Computed values

With PBE+D3(BJ), we obtain for trigonal ordered WSe1.5Te0.5 in #156 (P3m1-ordered, unlike-pair fraction 24%) an energy relative to the P3m1 order with 6% unlike pairs of 0.001 meV/atom.
Calculations on trigonal ordered MoSe1.5Te0.5 in #164 with LDA (remark: doubtful: it includes the strain energy of another functional's geometry) yield an energy relative to the P3m1 order with 6% unlike pairs of 1.231 meV/atom.